Formula  Symmetry  Functional  Result
AlRhLa3  No. 12  DFT (r2SCAN)  mean Bader basin volume V_Bader of La 27.4 Å³; mean Bader basin volume V_Bader of Rh 28.4 Å³; mean Bader basin volume V_Bader of Al 33.7 Å³
BaMo2P3O12  No. 167  r²SCAN+U  mean Bader basin volume V_Bader of Ba 26.7 Å³; mean Bader basin volume V_Bader of Mo 11.6 Å³; mean Bader basin volume V_Bader of P 2.8 Å³; mean Bader basin volume V_Bader of O 16.2 Å³
In2BiNaBr6  No. 14  r²SCAN+rVV10  mean Bader basin volume V_Bader of Na 9.6 Å³; mean Bader basin volume V_Bader of Bi 21.7 Å³; mean Bader basin volume V_Bader of In 29.9 Å³; mean Bader basin volume V_Bader of Br 38.5 Å³
CaLa2As2  P4/mbm  r²SCAN+rVV10  mean Bader basin volume V_Bader of Ca 16.1 Å³; mean Bader basin volume V_Bader of La 25.1 Å³; mean Bader basin volume V_Bader of As 33.1 Å³
FeW2V5  No. 139  DFT (r2SCAN)  mean Bader basin volume V_Bader of V 11.2 Å³; mean Bader basin volume V_Bader of W 18.9 Å³; mean Bader basin volume V_Bader of Fe 15.9 Å³
CuNa2Cs3F9  No. 164  DFT (r2SCAN)  mean Bader basin volume V_Bader of Cs 31.0 Å³; mean Bader basin volume V_Bader of Na 8.3 Å³; mean Bader basin volume V_Bader of Cu 6.9 Å³; mean Bader basin volume V_Bader of F 14.9 Å³
Pt3RhGe2  No. 26  DFT (r2SCAN)  mean Bader basin volume V_Bader of Rh 15.7 Å³; mean Bader basin volume V_Bader of Pt 17.4 Å³; mean Bader basin volume V_Bader of Ge 11.3 Å³
Bi4La8AsTe3  No. 166  r²SCAN+rVV10  mean Bader basin volume V_Bader of La 24.8 Å³; mean Bader basin volume V_Bader of Bi 46.0 Å³; mean Bader basin volume V_Bader of As 39.1 Å³; mean Bader basin volume V_Bader of Te 43.4 Å³
Rb2NaZnF6  Fm-3m  DFT (r2SCAN)  mean Bader basin volume V_Bader of Rb 23.3 Å³; mean Bader basin volume V_Bader of Na 7.7 Å³; mean Bader basin volume V_Bader of Zn 7.3 Å³; mean Bader basin volume V_Bader of F 14.5 Å³
ZnIrNb2  No. 47  DFT (r2SCAN)  mean Bader basin volume V_Bader of Nb 14.3 Å³; mean Bader basin volume V_Bader of Ir 20.2 Å³; mean Bader basin volume V_Bader of Zn 14.3 Å³
C10H6CdN10O6  C2/c  r²SCAN+rVV10  mean Bader basin volume V_Bader of Cd 14.7 Å³; mean Bader basin volume V_Bader of C 8.3 Å³; mean Bader basin volume V_Bader of O 15.7 Å³; mean Bader basin volume V_Bader of N 12.0 Å³; mean Bader basin volume V_Bader of H 6.0 Å³
BiAuTi6  No. 200  DFT (r2SCAN)  mean Bader basin volume V_Bader of Ti 13.8 Å³; mean Bader basin volume V_Bader of Au 28.6 Å³; mean Bader basin volume V_Bader of Bi 28.9 Å³
SnPdYb  No. 62  DFT (r2SCAN)  mean Bader basin volume V_Bader of Yb 16.9 Å³; mean Bader basin volume V_Bader of Pd 24.3 Å³; mean Bader basin volume V_Bader of Sn 24.9 Å³
PbNbP2O8  No. 12  DFT (r2SCAN)  mean Bader basin volume V_Bader of Pb 22.2 Å³; mean Bader basin volume V_Bader of Nb 10.5 Å³; mean Bader basin volume V_Bader of P 2.8 Å³; mean Bader basin volume V_Bader of O 15.7 Å³
AuAgCu  No. 12  DFT (r2SCAN)  mean Bader basin volume V_Bader of Cu 11.6 Å³; mean Bader basin volume V_Bader of Ag 15.9 Å³; mean Bader basin volume V_Bader of Au 18.8 Å³
Ca2CuAu4Si3  P-4m2  DFT (r2SCAN)  mean Bader basin volume V_Bader of Ca 13.8 Å³; mean Bader basin volume V_Bader of Cu 14.1 Å³; mean Bader basin volume V_Bader of Au 25.0 Å³; mean Bader basin volume V_Bader of Si 15.7 Å³
NpRaS3  No. 62  r²SCAN+rVV10  mean Bader basin volume V_Bader of Ra 31.5 Å³; mean Bader basin volume V_Bader of Np 18.7 Å³; mean Bader basin volume V_Bader of S 30.8 Å³
IrTi4S8  No. 12  DFT (r2SCAN)  mean Bader basin volume V_Bader of Ti 9.0 Å³; mean Bader basin volume V_Bader of Ir 15.6 Å³; mean Bader basin volume V_Bader of S 22.2 Å³
CaAs2I8  No. 2  r²SCAN+rVV10  mean Bader basin volume V_Bader of Ca 14.3 Å³; mean Bader basin volume V_Bader of As 20.5 Å³; mean Bader basin volume V_Bader of I 46.7 Å³
Na2Au2ThTe4  C2/m  r²SCAN+rVV10  mean Bader basin volume V_Bader of Na 10.4 Å³; mean Bader basin volume V_Bader of Au 25.2 Å³; mean Bader basin volume V_Bader of Th 22.7 Å³; mean Bader basin volume V_Bader of Te 40.8 Å³
WSeS  No. 187  r²SCAN+rVV10  mean Bader basin volume V_Bader of W 13.4 Å³; mean Bader basin volume V_Bader of Se 23.1 Å³; mean Bader basin volume V_Bader of S 21.4 Å³
SrSnTeSe  Pmm2  r²SCAN+rVV10  mean Bader basin volume V_Bader of Sr 19.9 Å³; mean Bader basin volume V_Bader of Sn 28.1 Å³; mean Bader basin volume V_Bader of Te 46.1 Å³; mean Bader basin volume V_Bader of Se 38.0 Å³
RhLa3Si3  No. 12  DFT (r2SCAN)  mean Bader basin volume V_Bader of La 24.6 Å³; mean Bader basin volume V_Bader of Rh 21.6 Å³; mean Bader basin volume V_Bader of Si 23.6 Å³
CaPtN  P42/mmc  DFT (r2SCAN)  mean Bader basin volume V_Bader of Ca 12.7 Å³; mean Bader basin volume V_Bader of Pt 25.0 Å³; mean Bader basin volume V_Bader of N 12.7 Å³
wakefieldite-(Nd) (VNdO4)  -  DFT (r2SCAN)  mean Bader basin volume V_Bader of Nd 15.9 Å³; mean Bader basin volume V_Bader of V 7.5 Å³; mean Bader basin volume V_Bader of O 15.9 Å³
SnTiSc  No. 129  DFT (r2SCAN)  mean Bader basin volume V_Bader of Sc 13.0 Å³; mean Bader basin volume V_Bader of Ti 15.7 Å³; mean Bader basin volume V_Bader of Sn 36.2 Å³
C8H10I2  No. 15  r²SCAN+rVV10  mean Bader basin volume V_Bader of C 10.0 Å³; mean Bader basin volume V_Bader of H 7.1 Å³; mean Bader basin volume V_Bader of I 45.3 Å³
InZnLa3  No. 63  DFT (r2SCAN)  mean Bader basin volume V_Bader of La 29.7 Å³; mean Bader basin volume V_Bader of Zn 29.2 Å³; mean Bader basin volume V_Bader of In 36.8 Å³
C26H34I2N6Ni  P-1  r²SCAN+rVV10  mean Bader basin volume V_Bader of N 10.9 Å³; mean Bader basin volume V_Bader of H 6.6 Å³; mean Bader basin volume V_Bader of Ni 13.4 Å³; mean Bader basin volume V_Bader of C 10.1 Å³; mean Bader basin volume V_Bader of I 49.4 Å³
SrHI  No. 129  r²SCAN+rVV10  mean Bader basin volume V_Bader of Sr 19.4 Å³; mean Bader basin volume V_Bader of H 12.1 Å³; mean Bader basin volume V_Bader of I 46.1 Å³
MgBi2Ra3O9  No. 164  DFT (r2SCAN)  mean Bader basin volume V_Bader of Ra 25.1 Å³; mean Bader basin volume V_Bader of Bi 12.3 Å³; mean Bader basin volume V_Bader of Mg 4.9 Å³; mean Bader basin volume V_Bader of O 14.0 Å³
C4H4Li2O6  P21/c  r²SCAN+rVV10  mean Bader basin volume V_Bader of Li 3.0 Å³; mean Bader basin volume V_Bader of H 3.7 Å³; mean Bader basin volume V_Bader of C 5.4 Å³; mean Bader basin volume V_Bader of O 16.3 Å³